Computed values

When monoclinic Zr₈C₃N₂ [C2/m, No. 12] is calculated with HISS, the density of states N(E) averaged over approximately E_F ± 0.4 eV is 0.322 states/eV per atom.
When Ta9Zn2Pd25 [Cm] (close pair) is calculated with r2SCAN+SOC, the density of states N(E) averaged over approximately E_F ± 0.4 eV is 0.421 states/eV per atom.
When trigonal Rb₂KAt₃ [P3̄m1, No. 164] is calculated with DFT-PBEsol, the elastic stiffness c13 is 8.73 GPa, the elastic stiffness c33 is 13.70 GPa, the elastic stiffness c44 is 8.51 GPa, the isotropic Poisson ratio (VRH) is 0.299, the longitudinal sound speed in the polycrystalline material is 1.900 km/s and the aggregate shear-wave velocity V_S is 1.018 km/s.
We ran hybrid DFT (HSE06) on monoclinic FeTaNbO₆ [Cm, No. 8] and found that its magnetic moment per atom is 0.4 μB/atom.
When W(Mo) in cubic TaMoFe₄ [F4̄3m, No. 216] (1 out of 4) is calculated with DFT-PBEsol, the energy of substitution is -0.1 eV.
We ran DFT (r2SCAN) on orthorhombic Al₂GaP₂As [Imm2, No. 44] and found that its a-axis length is 3.915 angstrom, its b-axis length is 3.915 angstrom, its lattice parameter c is 16.58 angstrom, its calculated density is 3.404 g/cm³, its average nearest-neighbor distance ⟨d_NN⟩ is 2.387 angstrom and its shortest interatomic contact is 2.375 angstrom.
When Ge substituting for Al in TiCuAl4 [I4/mmm] (25% Ge) is calculated with DFT-PBEsol, the density of states N(E) averaged over approximately E_F ± 0.4 eV is 0.519 states/eV per atom.
When the (100) face of monoclinic VIr₈Ni₂ [C2/m, No. 12] (19.5-Å-thick slab) is calculated with hybrid DFT (HSE06) (remark: doubtful: it includes the strain energy of another functional's geometry), the surface energy per unit area is 2.8 J/m2.
When Ga substituting for Al in In2Al [C2/c] (1 in 8) is calculated with hybrid DFT (HSE06), the density of states N(E) averaged over approximately E_F ± 0.4 eV is 0.363 states/eV per atom.
When Cd(Mg) (next to 1 Ca and 11 Mg) in tetragonal CaMg₈ [I4/mmm, No. 139] (1 out of 24) is calculated with r2SCAN+D3(BJ), the energy of substitution is -0.3 eV.
When Ge substituting for Ga in LaPdGaAl [R3m] (1 in 8) is calculated with DFT-PBEsol, the density of states N(E) averaged over approximately E_F ± 0.4 eV is 0.638 states/eV per atom.
We ran hybrid DFT (HSE06) on Sc5Bi4Te [I4/m] and found that its calculated bandgap energy is 0.0 eV.
When orthorhombic Rh₆NiAl₅ [Cmmm, No. 65] is calculated with SevenNet-l3i5 (machine-learned potential), the K_0 is 204 GPa.
When an isolated sheet of monoclinic Sn₃PtS₈ [P2/m, No. 10] (1 monolayer) is calculated with DFT (LDA), the electron affinity (EA) is 5.0 eV.
We ran hybrid DFT (HSE06) on Mg(Bi) in cubic Bi₄Si₃O₁₂ [I4̄3d, No. 220] (1 out of 8) (remark: doubtful: it includes the strain energy of another functional's geometry) and found that its energy of substitution is -0.2 eV.
We ran HSE12 on monoclinic MgGa₂Se₃Te [C2, No. 5] and found that its calculated bandgap energy is 2.6 eV.
When orthorhombic Ba₂Ag₄Ga₃Al [C222, No. 21] is calculated with vdW-DF3-opt2, the density of states N(E) averaged over approximately E_F ± 0.4 eV is 0.602 states/eV per atom.
We ran MACE-MPA-0 (machine-learned potential) on Ti(Zr) in orthorhombic ZrSnSe₄ [Pmn2₁, No. 31] (1 out of 4) (remark: doubtful: it includes the strain energy of another functional's geometry) and found that its energy of substitution is 0.7 eV.
When tetragonal Ti₂NbSi₂ [P4/mbm, No. 127] is calculated with PET-MAD-S 1.6 (machine-learned potential), the heat of formation is -0.8 eV atom⁻¹.
We ran DFT-PBEsol on a neutral Al-on-Cu antisite (site 1 of 2) in CaCu6Al6 [C2/m] (26-atom cell) and found that its density of states N(E) averaged over approximately E_F ± 0.4 eV is 0.257 states/eV per atom.
When the (001) surface of MoPt2 [Immm] (16.5 Å film) is calculated with r2SCAN+rVV10, the work function is 5.6 eV.
When neutral V(Se) (site 3 of 3) in monoclinic Ge₆TeSe₅ [Cm, No. 8] (supercell size: 36 atoms) is calculated with DFT (LDA) (remark: doubtful: it relaxed to a cell whose proportions differ from the given one's by over 8%), the calculated ε(lowest unoccupied) − ε(highest occupied) is 0.147 eV.
We ran hybrid DFT (HSE06) on As substituting for Al in YAlO3 [Pnma] (1 in 8) and found that its energy of substitution is 7.8 eV.
We ran optPBE-vdW on neutral Ga(Sb) in orthorhombic Ga₃AlP₃Sb [Pmm2, No. 25] (relative to the pure elements, supercell of 32 atoms) (remark: doubtful: it includes the strain energy of another functional's geometry) and found that its ΔE_f is 0.3 eV.